Computed values

## the second intermediate in the aqueous cleavage of the In-As bond of In(OH)2(H2O)-AsH2 (a cluster model of InAs) by HF, no further explicit waters, etchant at 1 mol/L, a path on which the metal first binds the new group; at this point: with the bond whole and a new group other than water on the metal
ωB97M-V/SMD//B3LYP-D4 results
In–As(leaving group) Wiberg bond index: 0.57
IAO-derived charge of the indium center: 1.49 e
leaving-arsenic IAO charge: 0.32 e
Wiberg bond index (WBI) for the new In-F bond: 0.40